S4 Sn1 V1 (R3m) by rev-vdW-DF2 → volume 19.5 Å³ per atom
Nb1 Pt3 S8 (P-3m1), +3.6% equibiaxial strain in (0001) by r2SCAN+D3(BJ) → lattice constant a 3.633 Å, lattice constant c 20.31 Å, density 6.685 g/cm³, mean distance to the nearest neighbour 2.436 Å, shortest distance from Pt to its first shell of neighbours 2.403 Å, longest distance from Pt to its first shell of neighbours 2.408 Å